Computed values

With r2SCAN, we obtain for BO4Sb [I41/amd] a static dielectric constant ε_0 of 12.
With PBE, we obtain for AlN2Y [R-3m] a static dielectric constant ε_0 of 37.
Calculations on Al2GaN3 [Immm] (-2% biaxial strain in the (001) plane) with PBE yield a static dielectric constant ε_0 of 25.
With PBEsol, we obtain for matlockite (PbFCl) [P4/nmm] a static dielectric constant ε_0 of 39.
Calculations on F3Sc [R-3c] with PBEsol yield a static dielectric constant ε_0 of 8.
With PBEsol, we obtain for LiNbO2 [P63/mmc] a static dielectric constant ε_0 of 14.
Calculations on LaScO3 [P63/mmc] (+2% uniaxial strain along [0001]) with PBEsol yield a static dielectric constant ε_0 of 20. In the lab, unstrained LaScO3 (Pnma) shows a static permittivity of 30 (298 K).
Calculations on O2PbSTi [P4mm] (at 5 GPa) with PBE (remark: doubtful) yield a static dielectric constant ε_0 of 61.
Calculations on SrCeO3 [P3m1] (-2% biaxial strain in the (0001) plane) with PBE yield a static dielectric constant ε_0 of 24.
Calculations on FLaO [P4/nmm] with PBEsol (remark: doubtful) yield a static dielectric constant ε_0 of 36.
With r2SCAN, we obtain for AlGaN5Sc3 [Imm2] (+2.25% biaxial strain in the (010) plane) a static dielectric constant ε_0 of 63.
Calculations on AlCl3 [R-3c] with PBE yield a static dielectric constant ε_0 of 13.